Calculated properties

A (021) slab of Zn<sub>2</sub>CuBa (space group Cmcm, no. 63) was studied in r²SCAN, where its work function φ equals 2.55 eV.

monoclinic FeAsO4 (space group P21/c) was studied in r2SCAN+rVV10, with HSE06's ε∞, where its static dielectric constant κ equals 10.0.

Within HSEsol, Be8Si8Sb15P (space group C2) is found to have a V/N of 23.3 Å³ per atom.

Hf<sub>2</sub>YN<sub>3</sub> (space group P6<sub>3</sub>/mmc, no. 194) was studied in r²SCAN, where its V/N equals 12.6 Å³ per atom.

Rh4Ge3Sb (space group Pm) was studied in r²SCAN, where its G equals 71 GPa and its elastic modulus equals 187 GPa.

3R-InAgO<sub>2</sub> was studied in r²SCAN, where its G equals 32 GPa and its elastic modulus equals 88 GPa.

Within r2SCAN+rVV10, Ni<sub>2</sub>BiTe<sub>2</sub> (space group P6<sub>3</sub>/mmc, no. 194) is found to have a K<sub>0</sub> of 50 GPa.

Within RPBE, a (010) slab of PtBa<sub>6</sub> (space group Pnma, no. 62) is found to have a RPBE-calculated hydrogen adsorption energy ΔE_H* of -0.558 eV.

Ag<sub>7</sub>Na<sub>6</sub> (space group R-3m, no. 166) was studied in r²SCAN, where its V/N equals 21.9 Å³ per atom.

Within r2SCAN+D4, Ge<sub>2</sub>SeS (space group Pmc2<sub>1</sub>, no. 26) is found to have an exfoliation energy per unit area of 27.1 meV Å⁻², an IP of the freestanding monolayer of 5.279 eV, an areal magnetization of an isolated monolayer of 0 μB per nm², a calculated minimum vertical gap of the isolated monolayer minus its band gap of 0.07 eV and a calculated E<sub>g</sub>(monolayer) − E<sub>g</sub>(bulk) of 0.66 eV.

Within r2SCAN+rVV10, Hf<sub>2</sub>CeN<sub>4</sub> (space group Pnma, no. 62) is found to have a K<sub>0</sub> of 203 GPa.

Within r2SCAN+rVV10, triclinic V<sub>2</sub>CuO<sub>6</sub> is found to have a K<sub>0</sub> of 97 GPa.